Computed values

HfZrAsP in #186, Cl substitutional on P (Cl_P), substituted fraction x = 1/8 by GGA-PBEsol → density of states within about 0.4 eV of the Fermi level 0.306 states/eV per atom
vanadium pentoxide (V2O5) in #14, isolated sheet, 2-layer by N12 (remark: doubtful) → hole mass (harmonic mean over directions) 6.136 m_e
Hf4Zr2FeAs2 (hafnium zirconium iron arsenide) in #38 by HSE → volume 19 Å³/atom
Sr2ZnPBi (010) surface in #11, 6.7 Å thick layer by GGA-PBEsol → ionization potential 3.9 eV
Sc4Pd2CuGa intermetallic in #166 by r²SCAN → density of states within about 0.4 eV of the Fermi level 0.609 states/eV per atom
SrCuMnTe3 (strontium copper manganese telluride) in #11, (010) surface plane, 4.1 Å thick layer by GGA-PBEsol → work function 4.8 eV
SrRuTeO6 in #149, N substitutional on O (N_O), substituted fraction x = 1/18 by r²SCAN → calculated gap between filled and empty levels 0.353 eV
Hf2RuAu6 intermetallic in #12, (001) surface plane, 12.4 Å thick layer by LDA → work function 4.6 eV
BaSn2O3 (barium tin oxide) in #74, (001) surface plane, 10.3 Å thick layer by optPBE-vdW → surface energy 0.4 J/m2
In2Al5P3As4 in #1, neutral In vacancy (V_In) (next to 1 As and 3 P), supercell size: 42 atoms by HSEsol (remark: doubtful: a hybrid seldom loses a moment, so this one has probably kept a false state from its start) → calculated widest gap near the Fermi level 0.733 eV, calculated gap between filled and empty levels 0.000 eV, net spin moment of the cell 0.000 μB, largest spin moment on one atom 0.371 μB
Ca2Rh2Sb in C2/c by r²SCAN → density of states within about 0.2 eV of the Fermi level 0.292 states/eV per atom
Ga2Al3O8 (gallium aluminum oxide) in #12, (100) surface plane, 13.5 Å thick layer by GGA-PBEsol → surface energy 1.1 J/m2
ZrTi3N4 (zirconium titanium nitride) in #139, (100) surface plane, 6.5 Å thick layer by HSE → density of states within about 0.2 eV of the Fermi level 0.279 states/eV per atom
Sn3PtS7Te in #160, neutral S vacancy (V_S) (site 2 of 3), supercell size: 24 atoms by BLYP → calculated widest gap near the Fermi level 0.617 eV, calculated gap between filled and empty levels 0.617 eV
TiNbCN (100) surface in #12, 8.7 Å thick layer by r²SCAN → work function 3.2 eV
HfTiSe4 in C2/m, sheet, 2 layers by HSE06+D3(BJ) → ionization potential 5.8 eV